Computed values

r²SCAN+rVV10 predicts that C6H16AuBF4N4 (space group C2/c) has an average Bader volume per N atom of 12.8 Å^3, an average Bader volume per H atom of 5.4 Å^3, an average Bader volume per Au atom of 26.8 Å^3, an average Bader volume per B atom of 1.0 Å^3, an average Bader volume per C atom of 8.3 Å^3 and an average Bader volume per F atom of 15.7 Å^3. r2SCAN gives Mg₂ZnIn (space group I4/mmm) a 400–700 nm absorption cross section per volume of a sphere in water in the small-particle limit of 6.2 μm²/μm³ and a 700–1350 nm absorption cross section per volume of a sphere in water in the small-particle limit of 2.5 μm²/μm³. r2SCAN predicts that Ca₂RhCuSn₄ (space group Amm2) has an interband part of Im ε(ω) at a photon energy of 3 eV of 15 and an interband part of Im ε(ω) at a photon energy of 5 eV of 7.6. r2SCAN predicts that La₂MgGa₆ (space group P-3m1) has a compression modulus of 68 GPa. r2SCAN gives Ni₃Pt₄In (space group Pmma) an E_f of -0.2 eV atom⁻¹. r2SCAN gives Ba₂SrAg (space group P4mm) an average Bader volume per Ba atom of 50.6 Å^3, an average Bader volume per Sr atom of 37.6 Å^3 and an average Bader volume per Ag atom of 46.5 Å^3. r2SCAN predicts that PdIn8Sn2 (space group C2/m) has a tin 5s occupation number per atom of 1.4, an occupied Sn 5s band centre relative to E_F of -6.92 eV, a tin 5p occupation number per atom of 2.5 and an occupied Sn 5p band centre relative to E_F of -3.05 eV. r2SCAN predicts that CaRuN₃ (space group P2/m) has a 400–700 nm absorption cross section per volume of a sphere in water in the small-particle limit of 24 μm²/μm³ and a 700–1350 nm absorption cross section per volume of a sphere in water in the small-particle limit of 7.4 μm²/μm³. r2SCAN predicts that BaPd₆Ga₄ (space group P-6m2) has an average Bader volume per Ba atom of 23.3 Å^3, an average Bader volume per Pd atom of 18.5 Å^3 and an average Bader volume per Ga atom of 13.7 Å^3. r²SCAN+U shifted to the HSE06 gap predicts that TiMoF₆ (space group C2/m) has a refractive index (589 nm, 62° from c) of 1.52, a real part of the refractive index for E ∥ b at 589 nm of 1.53 and a principal refractive index at 589 nm (17° from a) of 1.54. r²SCAN+U gives MgTiF5 (space group C2/c) a titanium 3d occupation number per atom of 1.9, an occupied Ti 3d band centre relative to the VBM of -3.44 eV, a fluorine 2p occupation number per atom of 5.7 and an occupied F 2p band centre relative to the VBM of -5.53 eV. r2SCAN predicts that EuAg2Si2 (space group I4/mmm) has an average Bader volume per Eu atom of 19.3 Å^3, an average Bader volume per Ag atom of 19.6 Å^3 and an average Bader volume per Si atom of 19.2 Å^3.